First-principles data

1. borosilicate glass with an atomic ratio B:Si = 4:15 (modeled as Si30B8O72), reaction B-O + HF → B-F + H-O of one molecule with one B-O bond, mean over 3 typical bonds: r2SCAN+rVV10 (remark: this method missed its lab check on reaction energies; the glass is a bond-switching model; at some sites the attacked bond doesn't fully break) reaction energy (from the free gas and the empty glass, negative if favourable) -0.34 eV
2. Al (Fm-3m), densely packed, square-faceted A step on the (111) facet, unreconstructed, one layer high, from the vicinal (112) surface with terraces 6.6 Å wide: LDA on rescaled PBEsol geometries (remark: the same calculation in r2SCAN+rVV10 missed its lab check; not converged with the slab's thickness or the k-mesh) step formation energy per period 255 meV, step formation energy per length 90.3 meV/Å
3. bare Si(100), with buckled dimers (p(2×2)), Si atom (in C3H10NSi; bonded to N and 3 C) of reacted SiMe3(NHSiMe3) (split into C3H9Si (on Si) and C3H10NSi (on Si)), coverage 0.85 per nm²: r2SCAN ΔSCF on r2SCAN+rVV10 geometries (remark: its lab check passed, but had no case like this; other products may be lower) core-level Si 2p3/2 binding energy (from the vacuum level of the adsorbate-free surface, calibrated to one measured line) 105.41 eV, core-level Si 2p3/2 binding-energy shift (relative to the substrate's own line) 1.16 eV, initial-state part of the Si 2p3/2 shift (relative to the substrate's own line) -0.49 eV, final-state (screening) part of the Si 2p3/2 shift (relative to the substrate's own line) 1.65 eV
4. the aqueous equilibrium [RuO4] + H2O ⇌ [RuO4(OH)]⁻ + H⁺: r2SCAN-D4/SMD//B3LYP-D4 with no outer waters and a literature proton hydration energy (remark: the same calculation in ωB97M-V/SMD missed its lab check; the method's mean absolute error on like measurements is 4.0 log units) pKa at 25 °C 20.2
5. indium zinc oxide (amorphous, 1 In per 5 Zn), O atom (bonded to 4 Zn; to 1 In and 4 Zn without the defect; 2.95 Å from the defect) at interstitial H (charge -1; as a hydroxyl; nearest metals Zn at 2.3 Å, Zn at 2.4 Å, Zn at 2.4 Å, Zn at 2.5 Å and In at 2.8 Å): LAK on r2SCAN geometries (remark: such values missed their lab check; a learned potential made the glass; it may ionize in a larger cell; metals trap two of the electrons, and in HSE06 such forms are almost never as stable as charge +1) quadrupole coupling C_Q of ¹⁷O -1.20 MHz
6. clean (111) facet of Cu, reaction HfCl4 → HfCl3* + Cl* at a full inhibitor layer of 2,2,6,6-tetramethyl-3,5-heptanedione (enol) (bound by Hthd → C11H19O2* + ½ H2; 1.3 per nm²), 1.48 nm² cell, gas at 10 Pa: transition-state theory on r2SCAN+rVV10 (remark: not checked against measurements; an unconfirmed saddle; includes a rearrangement of the surface; the inhibitors move aside, over an unknown barrier; with estimated vibrations) log10 of the reverse rate constant in s⁻¹ (250 °C) 8.7, log10 of the reaction probability per collision (250 °C) 0.0
7. indium zinc oxide (amorphous, 1 In per 1 Zn), O atom (of a hydroxyl; neighbours Zn at 2.02 Å (which has 4 O), In at 2.21 Å (6 O), Zn at 2.27 Å (5 O); H at 0.990 Å; 0.99 Å from the defect) at interstitial H (charge +1; as a hydroxyl; nearest metals Zn at 2.4 Å, In at 2.5 Å, Zn at 2.6 Å, In at 2.6 Å and In at 2.7 Å): HSE06 on r2SCAN geometries (remark: such values missed their lab check; a learned potential made the glass; the sign means little, as η is near 1) quadrupole coupling C_Q of ¹⁷O 4.62 MHz, field-gradient asymmetry η 0.88
8. β-Si3N4, interstitial rhodium atom (Rh_i), net spin 2 μB at charge +1 and 1 μB at charge 0: DD-r2SCAN (remark: such values missed their lab check) emission width at 0 K (electron capture at charge +1) 0.44 eV, emission width at 0 K (hole capture at charge 0) 0.53 eV
9. cubic Y2O3 (Ia-3), vacancy of O next to a vacancy of Y, in its lowest form at each charge: DFT (r2SCAN) (remark: a doubtful electronic state; not checked against measurements) lowest principal value of the elastic dipole (positive if it expands the crystal) (charge -3, Fermi level at the valence band top) 8.1 eV, middle principal value of the elastic dipole (positive if it expands the crystal) (charge -3, Fermi level at the valence band top) 9.0 eV, highest principal value of the elastic dipole (positive if it expands the crystal) (charge -3, Fermi level at the valence band top) 20.5 eV
10. amorphous oxide with a metal composition of In:Ga:Zn = 10:1:1, O atom (bonded to 2 In and 1 Ga; 3.17 Å from the defect) at an O vacancy (charge 0; the missing O was bonded to 3 In; nearest metals In at 1.3 Å, In at 1.9 Å, In at 2.5 Å, In at 3.6 Å and In at 3.6 Å): LAK on r2SCAN geometries (remark: such values missed their lab check; a learned potential made the glass; includes a lasting rearrangement of the glass) quadrupole coupling C_Q of ¹⁷O 5.07 MHz
11. aqueous conversion of [Ni(C4H13N3)(H2O)3]²⁺ (octahedral, triplet, ligand bound by 3 amine N) to [Ni(C4H13N3)(H2O)]²⁺ (square planar, singlet, ligand bound by 3 amine N), balanced by liquid water; ligand, in any protonation state: diethylenetriamine: LC-ωPBE-D3(BJ)/SMD//B3LYP-D4 with no outer waters (remark: not checked against measurements) standard Gibbs energy change at 25 °C 21.8 kJ/mol
12. gallium zinc oxide (amorphous, 1 Ga per 5 Zn), Zn atom (neighbours O at 1.96, 2.03 and 2.06 Å; nearest metal Zn at 2.55 Å; 4.14 Å from the defect) at an O vacancy holding one H (charge 0; as H on metal; the missing O was bonded to 1 Ga and 2 Zn; nearest metals Ga at 1.6 Å, Zn at 2.1 Å, Zn at 2.9 Å, Zn at 3.1 Å and Zn at 3.5 Å): DFT (r2SCAN) (remark: a learned potential made the glass; this form is never the stable one in HSE06) net s spin on the atom (in its PAW sphere) 0.056 electrons, net p spin on the atom (in its PAW sphere) 0.053 electrons, net d spin on the atom (in its PAW sphere) 0.013 electrons
13. model native oxide of W: a-WO3, 4.1 OH nm⁻², (cyclopentadienyl)trimethoxohafnium adsorbed, 1.46 nm² cell, gas at 10 Pa: transition-state theory on optB88-vdW//r2SCAN+rVV10 (remark: not checked against measurements; a structure isn't fully relaxed; one patch of a glass that a learned potential made; the adsorbed molecule has a nearly broken bond) log10 of the equilibrium fractional coverage by the intact molecule, ignoring reactions (250 °C) -0.8
14. PH3 adsorbed on the Si-terminated Mo3Si(110) surface: r2SCAN+rVV10//rev-vdW-DF2 (remark: the same calculation in rev-vdW-DF2 missed its lab check) adsorption energy (negative if bound) -1.42 eV
15. amorphous In-Ga-Zn oxide (In:Ga:Zn = 3:1:2), Ga atom (bonded to 4 O at 1.85 to 1.90 Å), defect-free, quenched sample 1: HSE06 on r2SCAN geometries (remark: such values missed their lab check; a learned potential made the glass) quadrupole coupling C_Q of ⁷¹Ga -17.0 MHz
16. h-BN-like Al0.67Sc0.33N with 16.7% Ga substitution on the cation sublattice, layers constrained to be planar, clamped to the wurtzite phase's (0001) plane at +1% biaxial strain, one quasi-random Al24Sc16Ga8N48 cell: r2SCAN+rVV10 (remark: not checked against measurements) energy relative to the wurtzite film 206.2 meV per formula unit
17. Cl-doped Ir(111)/bilayer graphene coincidence interface, one solute atom per 0.83 nm², matched at 13:16 surface cells, rotated by 13.9°, graphene strained by -0.5% and -0.5%: rev-vdW-DF2 (remark: the same calculation in r2SCAN missed its lab check; an idealized interface, with no sites tried inside the graphene) Rice-Wang change in the work of separation per solute atom (negative if embrittling) (solute on the graphene fracture surface) 0.65 eV
18. aqueous-phase scission of the titanium–oxygen bond in Ti(OH)2F-OTi(OH)3 (a molecular model for TiO2) by H2O2 (whose oxygen–oxygen bond stays intact), 3 further explicit waters, etchant at 1 mol/L, a path on which the metal first binds the new group: B3LYP-D4/C-PCM (remark: this method missed its lab check; the metal has fewer neighbors than in many solids, so may react far more easily than its film; the metal may hold too few waters; ωB97M-V's barriers on metals are below measured ones; forms with a further bridge, which can be much lower, were left out) Gibbs energy rise at 25 °C (between the two points that set ωB97M-V's barrier) 40.2 kJ/mol
19. solution-phase reaction CH3C(O)OOH + Si(SiH3)4 → CH3COOH + Si(SiH3)3(OSiH3) (solvent: water), undissociated molecules at 1 mol/L in pure water, no explicit solvent: ωB97M-V/SMD//B3LYP-D4 (remark: checked against only a few measurements) Gibbs energy of reaction at 25 °C -468.3 kJ/mol, electronic energy of reaction -472.7 kJ/mol
20. SiC (F-43m), in tension along [111], other stresses relaxed: DFT (r2SCAN) shortest Si-C distance (among the unstrained crystal's neighbours, at the highest stress) 1.89 Å, longest Si-C distance (among the unstrained crystal's neighbours, at the highest stress) 2.22 Å
21. In4AsP3 (P-43m), interstitial N, an ordered alloy, with the pure elements as reservoirs: rev-vdW-DF2 with HSE06 band edges (remark: a lower state may be missing; not checked against measurements) formation energy with Fermi level in mid gap 2.33 eV, most stable charge with Fermi level in mid gap 0.00 e
22. amorphous oxide with a metal composition of In:Ga:Zn = 1:4:1, O atom (bonded to 2 Ga and 2 Zn; 3.86 Å from the defect) at interstitial H (charge -1; as H on metal; nearest metals In at 1.9 Å, In at 2.0 Å, Zn at 2.8 Å, In at 2.9 Å and Ga at 3.2 Å): DFT (r2SCAN) (remark: such values missed their lab check; a learned potential made the glass; usually not the lowest form at this charge) quadrupole coupling C_Q of ¹⁷O 2.63 MHz, field-gradient asymmetry η 0.46
23. clean Au(111) single-crystal surface, ordered monolayer of the thiol C8H18S (R-SH → RS* + ½ H2, R = octyl), 3.92 molecules per nm², 2 per cell: rev-vdW-DF2 (remark: this kind of calculation missed its lab check; without the metal adatoms that real thiolates bind; such changes were mostly too negative; without the herringbone reconstruction) change in work function on coating -1.38 eV
24. the reaction AlH(CH3)Cl* → Al(CH3)Cl* + H* on Al/Ir-terminated IrAl(110): harmonic transition-state theory on r2SCAN+rVV10//rev-vdW-DF2 (remark: the same calculation in rev-vdW-DF2 missed its lab check on barriers; a bond is so stretched that an adsorbate may be little more than its pieces; no saddle was found on the path) log10 of the forward rate constant in s⁻¹ (200 °C) 11.3, log10 of the forward rate constant in s⁻¹ (300 °C) 11.7, log10 of the forward rate constant in s⁻¹ (400 °C) 12.0
25. antimony interstitial in amorphous Al2O3, charge +4, Fermi level at mid-gap, mean over cells' lowest sites: r2SCAN+rVV10 on r2SCAN geometries (remark: not checked against measurements; a learned potential made the glass; charge or spin leaves the guest in some cells; an electronic state is unsure) solution energy (against bulk Sb) 5.99 eV, solution energy (against a free Sb atom) 3.20 eV
26. amorphous InGaZnO4 of low density (5.24 g/cm³), Ga atom (bonded to 4 O; 3.55 Å from the defect) at an O vacancy holding two H (charge +2; as one H on metal and a hydroxyl; the missing O was bonded to 2 In and 2 Zn; nearest metals In at 2.0 Å, In at 2.2 Å, Zn at 2.2 Å, Zn at 2.3 Å and Ga at 3.4 Å): HSE06 on r2SCAN geometries (remark: such values missed their lab check; a learned potential made the glass) quadrupole coupling C_Q of ⁷¹Ga -24.6 MHz
27. gas-phase reaction CF2CCHCCF → CFCCHCCF + F: optB88-vdW//PBE0-D3(BJ) (remark: not checked against measurements) reaction enthalpy at 298 K 471.5 kJ/mol
28. clean (0001) facet of Ru, reaction Hf(NEtMe)4 → C12H31HfN4* + H* (by C-H scission; Hf(NEtMe)4 = tetrakis(ethylmethylamido)hafnium) at a full inhibitor layer of butanethiol (bound by BuSH → C4H9S* + ½ H2; 5.7 per nm²), 1.57 nm² cell, gas at 10 Pa: transition-state theory on r2SCAN+rVV10 (remark: not checked against measurements; from a constrained structure, not a true saddle; the final products' energy is unknown; with estimated vibrations) log10 of the net rate per site in s⁻¹, ignoring competing reactions (150 °C) -66.8, log10 of the net rate per site in s⁻¹, ignoring competing reactions (250 °C) -55.3, log10 of the net rate per site in s⁻¹, ignoring competing reactions (350 °C) -47.5
29. h-BN-like GaN with 16.7% Gd substitution on the cation sublattice, layers constrained to be planar, clamped to the wurtzite phase's (0001) plane at 0% biaxial strain, one quasi-random Ga40Gd8N48 cell: r2SCAN+rVV10 volume per cation site 24.41 Å³, c/a ratio 1.583, mean in-plane stress (positive if tensile) -14.1 GPa
30. the third transition state in the aqueous cleavage of the In-O bond of In(OH)2(H2O)-OGa(OH)2(H2O) (a cluster model of an oxide of In, Ga, Zn or Sn, such as IGZO or ITO) by oxalic acid, 3 further explicit waters, etchant at 1 mol/L, a path on which the metal first binds the new group; at this point: In-O breaks: B3LYP-D4/C-PCM In-O distance (bond to the leaving group) 3.435 Å, magnitude of the imaginary frequency 76 cm-1
31. the fourth transition state in the aqueous cleavage of the Si-Si bond of SiHF2-SiH3 (a cluster model of silicon) by F⁻, 3 further explicit waters, etchant at 1 mol/L, associative path; at this point: 2 H transfers: ωB97M-V/SMD//B3LYP-D4 intrinsic atomic orbital charge on the central Si 1.79 e, intrinsic atomic orbital charge on the leaving Si -0.22 e
32. gas-phase electron-impact dissociative ionization C2F5Br + e⁻ → CF3⁺ + CF2Br + 2e⁻, parent molecule: bromopentafluoroethane: B2GP-PLYP-D3(BJ)//ωB97X-D3(BJ) (remark: this method's mean absolute error is over its lab check's limit) thermochemical threshold energy at 0 K 12.86 eV